Computed values

PBEsol run on L12 AuCu3, rhenium incorporated on the gold sublattice (ReAu), 1-in-8 replacement finished: ΔE_sub = 1.88 eV
GAM run on D022 NbAl3 (I4/mmm), Rh substituting for Al (site 2 of 2), 1 in 27 (remark: doubtful: it includes the strain energy of another functional's geometry) finished: ΔE_sub = 0.22 eV
N12 run on AgCuAl6 (Fm-3m), Pt substituting for Cu, 1 in 4 (remark: doubtful: it includes the strain energy of another functional's geometry) finished: ΔE_sub = -1.63 eV
r²SCAN-L run on teepleite (Na2H4BO4Cl), tellurium incorporated on the chlorine sublattice (TeCl), 1-in-4 replacement (remark: doubtful: it includes the strain energy of another functional's geometry) finished: ΔE_sub = 4.19 eV
r²SCAN+SOC run on Ni2AgIn (No. 187), mercury incorporated on the silver sublattice (HgAg) (site 2 of 3), 1-in-9 replacement (remark: doubtful: it includes the strain energy of another functional's geometry) finished: ΔE_sub = -0.58 eV
r²SCAN+SOC run on chalcopyrite zinc tin diarsenide (No. 122), platinum incorporated on the zinc sublattice (PtZn), 1-in-8 replacement (remark: doubtful: it includes the strain energy of another functional's geometry) finished: ΔE_sub = 1.05 eV
PBEsol run on Ti3AuH3 (No. 223), gallium incorporated on the gold sublattice (GaAu), 1-in-4 replacement finished: ΔE_sub = 0.17 eV
r²SCAN+rVV10 run on Sc6Ge2PS3 (No. 2), selenium incorporated on the sulfur sublattice (SeS) (site 1 of 2), 1-in-9 replacement finished: ΔE_sub = 0.61 eV